DFT results

- silicon carbide (SiC) [F-43m, No. 216], N_C substitutional defect at a 30° Shockley partial with Si core, Burgers vector 1/6⟨112⟩, line along ⟨110⟩, glide plane (111), core structure: glide set, with its core atoms paired along the line, one defect per 12.3 Å of line: HSE06 on r2SCAN geometries (remark: the same calculation in r2SCAN missed its lab check in Si) binding energy to the dislocation in charge state +1 (positive = attractive) 0.28 eV
- germanium (Ge) [Fd-3m, No. 227], substitutional As on the Ge site at the Lomer dislocation core, Burgers vector 1/2⟨110⟩, line along ⟨110⟩, glide plane (001), core structure: 5/7 ring, one defect per 16.1 Å of line: r²SCAN (remark: this method missed its lab check in Si; the clean dislocation would itself be charged; the crystal between the cell's cores is strongly sheared) binding energy to the dislocation in charge state +1 (positive = attractive) 0.44 eV
- Ag [Fm-3m], Ga on Ag's site at the 1/2⟨110⟩ edge dislocation, Burgers vector 1/2⟨110⟩, line along ⟨112⟩, glide plane (111), one defect per 9.9 Å of line: r2SCAN on PBEsol geometries (remark: this method missed its lab check) dislocation binding energy Eb (Eb > 0 means attraction) 0.15 eV
- GaP [F-43m], interstitial Ni at the Ga core of the Lomer edge dislocation, Burgers vector 1/2⟨110⟩, line along ⟨110⟩, glide plane (001), core structure: 5/7 ring, one defect per 15.4 Å of line: HSE06 on r2SCAN geometries (remark: the same calculation in r2SCAN missed its lab check in Si; includes the potential of a charged line, which depends on the cell; the crystal between the cell's cores is strongly sheared) segregation energy to the dislocation with EF at VBM + 0.5 eV, sign chosen so that positive means attraction 1.11 eV, segregation energy to the dislocation with EF at VBM + 1.59 eV, sign chosen so that positive means attraction 0.66 eV
- gallium arsenide (GaAs) [F-43m, No. 216], substitutional C on the Ga site at the Ga-core vacancy-type Frank partial, Burgers vector 1/3⟨111⟩, line along ⟨110⟩, fault plane (111), lowest core structure found, one defect per 16.0 Å of line: HSE06 on r2SCAN geometries (remark: the same calculation in r2SCAN missed its lab check in Si; includes the potential of a charged line, which depends on the cell) segregation energy to the dislocation with EF at VBM + 0.1 eV, sign chosen so that positive means attraction 1.43 eV, segregation energy to the dislocation with EF at VBM + 1.22 eV, sign chosen so that positive means attraction 2.78 eV
- Si [Fd-3m], interstitial Ru at the Frank partial of interstitial type, Burgers vector 1/3⟨111⟩, line along ⟨110⟩, fault plane (111), core structure: 5/7 ring, with every atom fourfold, one defect per 15.4 Å of line: dielectric-dependent r2SCAN hybrid on r2SCAN geometries (remark: the same calculation in r2SCAN missed its lab check) binding energy to the dislocation in charge state 0 (positive = attractive) 1.14 eV
- gallium nitride (GaN) [P6_3mc, No. 186], P substituting for N at an undissociated basal screw dislocation, Burgers vector 1/3⟨11-20⟩, line along ⟨11-20⟩, core structure: shuffle set, in the middle of a six-membered ring, one defect per 12.7 Å of line: HSE06 on r2SCAN geometries (remark: the same calculation in r2SCAN missed its lab check in Si) segregation energy to the dislocation with EF at VBM + 0.16 eV, sign chosen so that positive means attraction 3.37 eV, segregation energy to the dislocation with EF at VBM + 2.98 eV, sign chosen so that positive means attraction 1.11 eV
- W [Im-3m], V on W's site at the 1/2⟨111⟩ screw dislocation, Burgers vector 1/2⟨111⟩, line along ⟨111⟩, one defect per 8.2 Å of line: PBEsol (remark: the same calculation in r2SCAN missed its lab check) dislocation binding energy Eb (Eb > 0 means attraction) 0.04 eV
- niobium (Nb) [Im-3m, No. 229], niobium vacancy at the screw dislocation with b = 1/2⟨111⟩, Burgers vector 1/2⟨111⟩, line along ⟨111⟩, one defect per 8.5 Å of line: r2SCAN on PBEsol geometries (remark: this method missed its lab check in other metals) dislocation binding energy Eb (Eb > 0 means attraction) 0.54 eV
- platinum (Pt) [Fm-3m, No. 225], substitutional Sb on the Pt site at the 1/2⟨110⟩ 60° dislocation, Burgers vector 1/2⟨110⟩, line along ⟨110⟩, glide plane (111), one defect per 8.3 Å of line: PBEsol (remark: the same calculation in r2SCAN missed its lab check in other metals) dislocation binding energy Eb (Eb > 0 means attraction) 0.74 eV
- indium phosphide (InP) [F-43m, No. 216], bismuth on the phosphorus sublattice at the P-core 90° Shockley partial dislocation, Burgers vector 1/6⟨112⟩, line along ⟨110⟩, glide plane (111), core structure: glide set, with the double-period reconstruction, one defect per 16.7 Å of line: r²SCAN (remark: this method missed its lab check in Si) binding energy to the dislocation in charge state 0 (positive = attractive) 0.54 eV
- tantalum (Ta) [Im-3m, No. 229], S solute substituting for Ta at the edge dislocation with Burgers vector 1/2⟨111⟩, Burgers vector 1/2⟨111⟩, line along ⟨112⟩, glide plane (110), one defect per 8.0 Å of line: RPBE on PBEsol geometries (remark: the same calculation in r2SCAN missed its lab check) dislocation binding energy Eb (Eb > 0 means attraction) 1.49 eV
- aluminum antimonide (AlSb) [F-43m, No. 216], Mg_Al substitutional defect at a 30° Shockley partial with Sb core, Burgers vector 1/6⟨112⟩, line along ⟨110⟩, glide plane (111), core structure: glide set, with its core atoms paired along the line, one defect per 17.5 Å of line: dielectric-dependent r2SCAN hybrid on r2SCAN geometries (remark: the same calculation in r2SCAN missed its lab check in Si; includes the potential of a charged line, which depends on the cell) binding energy to the dislocation in charge state -1 (positive = attractive) 0.48 eV
- cobalt (Co) [P6_3/mmc, No. 194], titanium on the cobalt site at the prism-plane a-type edge dislocation, Burgers vector 1/3⟨11-20⟩, line along [0001], glide plane (1-100), one defect per 8.2 Å of line: r2SCAN on RPBE geometries (remark: this method missed its lab check in other metals; this method wrongly puts fcc cobalt below hcp) dislocation binding energy Eb (Eb > 0 means attraction) 1.20 eV
- zinc sulfide (ZnS) [F-43m, No. 216], P_S at the perfect screw dislocation, Burgers vector 1/2⟨110⟩, line along ⟨110⟩, core structure: shuffle set, in the middle of a six-membered ring, one defect per 15.2 Å of line: r²SCAN (remark: this method missed its lab check in Si) binding energy to the dislocation in charge state -1 (positive = attractive) 0.15 eV, binding energy to the dislocation in charge state +1 (positive = attractive) 1.37 eV, binding energy to the dislocation in charge state 0 (positive = attractive) 0.44 eV
- C [Fd-3m], S on C's site at the 30° Shockley partial, Burgers vector 1/6⟨112⟩, line along ⟨110⟩, glide plane (111), core structure: glide set, with its core atoms paired along the line, one defect per 10.1 Å of line: HSE06 on r2SCAN geometries (remark: the same calculation in r2SCAN missed its lab check in Si) segregation energy to the dislocation with EF at VBM + 0.07 eV, sign chosen so that positive means attraction 1.22 eV, segregation energy to the dislocation with EF at VBM + 5.13 eV, sign chosen so that positive means attraction 5.34 eV
- gold (Au) [Fm-3m, No. 225], helium interstitial at the 60-degree dislocation with a 1/2⟨110⟩ Burgers vector, Burgers vector 1/2⟨110⟩, line along ⟨110⟩, glide plane (111), one defect per 8.7 Å of line: RPBE on PBEsol geometries (remark: the same calculation in r2SCAN missed its lab check in other metals) dislocation binding energy Eb (Eb > 0 means attraction) 1.05 eV
- aluminum nitride (AlN) [P6_3mc, No. 186], H interstitial at a threading edge dislocation, Burgers vector 1/3⟨11-20⟩, line along [0001], glide plane (1-100), core structure: 4 ring, one defect per 10.0 Å of line: r²SCAN (remark: this method missed its lab check in Si; the clean core has a lower form, which was corrected for; the core shifts or is rebuilt, so it depends on the defects' spacing) binding energy to the dislocation in charge state +1 (positive = attractive) 2.21 eV, binding energy to the dislocation in charge state 0 (positive = attractive) 3.23 eV, binding energy to the dislocation in charge state -1 (positive = attractive) 2.83 eV
- aluminum arsenide (AlAs) [F-43m, No. 216], Cu_Al substitutional defect at a 90° Shockley partial with As core, Burgers vector 1/6⟨112⟩, line along ⟨110⟩, glide plane (111), core structure: glide set, with the double-period reconstruction, one defect per 16.1 Å of line: r²SCAN (remark: this method missed its lab check in Si; includes the potential of a charged line, which depends on the cell) segregation energy to the dislocation with EF at VBM + 0.78 eV, sign chosen so that positive means attraction 1.23 eV, segregation energy to the dislocation with EF at VBM + 1.18 eV, sign chosen so that positive means attraction 1.40 eV
- Rh [Fm-3m], Y on Rh's site at the 1/2⟨110⟩ edge dislocation, Burgers vector 1/2⟨110⟩, line along ⟨112⟩, glide plane (111), one defect per 9.3 Å of line: r2SCAN on PBEsol geometries (remark: this method missed its lab check in other metals) dislocation binding energy Eb (Eb > 0 means attraction) 1.23 eV